{"compound": "Ca3Ni7Ge2", "space_group": "R-3m", "method": "r2SCAN", "net magnetization [μB per atom]": 0.00}
{"compound": "WNiIr", "space_group": "Imm2", "method": "r2SCAN", "net magnetization [μB per atom]": 0.00}
{"compound": "YRh4Si4", "space_group": "I4/mmm", "method": "r2SCAN", "net magnetization [μB per atom]": 0.00}
{"compound": "YPaPt2", "space_group": "Pmmn", "method": "r2SCAN", "net magnetization [μB per atom]": 0.00}
{"compound": "LuFe2Co", "space_group": "R-3m", "method": "r2SCAN", "net magnetization [μB per atom]": 1.49}
{"compound": "Y(OH)F2·H2O", "space_group": "C2/m", "method": "r2SCAN+rVV10", "net magnetization [μB per atom]": 0.00}
{"compound": "RbBiAl2O6", "space_group": "P312", "method": "r2SCAN+rVV10", "net magnetization [μB per atom]": 0.00}
{"compound": "YSF", "space_group": "P63/mmc", "method": "r2SCAN", "net magnetization [μB per atom]": 0.00}
{"compound": "Ta2Re3Si4", "space_group": "P21/c", "method": "r2SCAN", "net magnetization [μB per atom]": 0.00}
{"compound": "K3Cu3Sb2", "space_group": "R-3m", "method": "r2SCAN", "net magnetization [μB per atom]": 0.00}
{"compound": "BaFe2Cl8", "space_group": "I-4", "method": "r2SCAN+rVV10", "net magnetization [μB per atom]": 0.00}
{"compound": "Li2Ru", "space_group": "Ibam", "method": "r2SCAN+rVV10", "net magnetization [μB per atom]": 0.00}
{"compound": "AlBS3", "space_group": "P61", "method": "HSEsol", "net magnetization [μB per atom]": 0.00}
{"compound": "V5O11", "space_group": "C2", "method": "r2SCAN", "net magnetization [μB per atom]": 0.06}
{"compound": "Li2BeF4", "space_group": "Pmn21", "method": "r2SCAN", "net magnetization [μB per atom]": 0.00}
{"compound": "UPtAs", "space_group": "C2/m", "method": "r2SCAN", "net magnetization [μB per atom]": 0.96}
{"compound": "KY(SO4)2", "space_group": "R-3", "method": "HSE06", "net magnetization [μB per atom]": 0.00}
{"compound": "Hf3Ti2N4Cl2", "space_group": "P-3m1", "method": "PBE", "net magnetization [μB per atom]": 0.00}
{"compound": "K4ZnFe2GeO8", "space_group": "P1", "method": "r2SCAN", "net magnetization [μB per atom]": 0.00}
{"compound": "NiFeCrO4", "space_group": "Imma", "method": "r2SCAN+U", "net magnetization [μB per atom]": 0.00, "measured": "NiFeCrO4 (spinel, Fd-3m): saturation moment per atom 0.057 μB"}
{"compound": "Sc3Ti(BO3)4", "space_group": "R32", "method": "PBE", "net magnetization [μB per atom]": 0.05}
{"compound": "Mn5Pt3Sb4", "space_group": "P-43m", "method": "PBE", "net magnetization [μB per atom]": 1.08}
{"compound": "LuTaO4", "space_group": "I41/a", "method": "PBE", "net magnetization [μB per atom]": 0.00}
{"compound": "Gd2NBr2", "space_group": "P3m1", "method": "r2SCAN+rVV10", "net magnetization [μB per atom]": 2.98}